CaCu2GeS4 [I-42m, tetragonal] was studied in hybrid DFT (HSE06), where its calculated minimum direct band gap equals 2.569 eV.
Within HSE06+D3(BJ), a neutral sulfur vacancy (site 1 of 5) in Hf2Zr2TaS10 [P-3m1, trigonal] (45-atom cell, from the pure elements) (remark: doubtful: it includes the strain energy of another functional's geometry) is found to have a defect formation enthalpy ΔHf of 4.35 eV.
Within DFT (r2SCAN), the (10-10) surface of Ta2NiAl3 [P63/mmc] (8.8 Å film) is found to have a density of states N(E) averaged over approximately EF ± 0.2 eV of 0.621 states/eV per atom.
CdHg5Se6 [P31m, trigonal] was studied in PET-OMAD-S+D3(BJ) (machine-learned potential), where its arithmetic mean of the Voigt and Reuss shear moduli equals 10.75 GPa, its Young's modulus E in the Hill approximation equals 30.30 GPa, its energy of mixing ΔE_mix (reference states: CdSe and HgSe, both in space group P63mc) equals 2.479 meV/atom, its ν_VRH equals 0.409, its isotropic aggregate VP equals 2.968 km/s and its vt (polycrystal) equals 1.165 km/s.
In5AlN4P2 [P3m1, trigonal] was studied in r2SCAN+SOC, where its density of states N(E) averaged over approximately EF ± 0.4 eV equals 0.081 states/eV per atom.
Within HSE06+D3, In2Ga2SSe3 [Pm] is found to have an avg. interlayer spacing of 8.367 angstrom.
Within DFT (r2SCAN), CuZn2P2O8 [P-1, triclinic] is found to have a magnetic moment per atom of 0.08 μB/atom.
Within DFT-PBEsol, ScInN2 [Pmma, orthorhombic] is found to have an arithmetic mean of the Voigt and Reuss shear moduli of 116.9 GPa, a Young's modulus E in the Hill approximation of 292.1 GPa, a ν_VRH of 0.249, an isotropic aggregate VP of 7.299 km/s and a vt (polycrystal) of 4.217 km/s.
Within DFT-PBEsol, a (10-10)-oriented surface of In3SbTe2 (IST) [P-3m1, trigonal] (7.5 Å film) is found to have a surface energy of 0.45 J m⁻².
SrPdAs [P63/mmc, hexagonal] was studied in DFT (r2SCAN), where its density of states N(E) averaged over approximately EF ± 0.2 eV equals 0.640 states/eV per atom.
a PtGeSb(001) slab [P21/c, monoclinic] (5.8 Å film) was studied in DFT (r2SCAN), where its density of states N(E) averaged over approximately EF ± 0.2 eV equals 0.212 states/eV per atom.
Neutral copper at an interstitial site in Ba2TiSnO6 [Fm-3m, cubic] (30-atom cell) was studied in DFT-PBEsol, where its greatest distance moved by any host atom equals 0.453 angstrom.
The (010) surface of Y2LuScO6 [P21/c] (8.2 Å film) was studied in MACE-MPA-0 (machine-learned potential), where its surface energy equals 1.30 J m⁻².
Within DFT-PBEsol, Rh4Pt5 [I4/mmm, tetragonal] is found to have a cell volume per atom of 14.3 A^3/atom.
Within r2SCAN-L, γ-TiAl [P4/mmm] is found to have a density of states N(E) averaged over approximately EF ± 0.4 eV of 0.867 states/eV per atom.
Within MS-B86bl, a Mg2SeTe(110) slab [I-42d, tetragonal] (4.4 Å film) (remark: doubtful: it includes the strain energy of another functional's geometry) is found to have a surface energy of 0.29 J m⁻².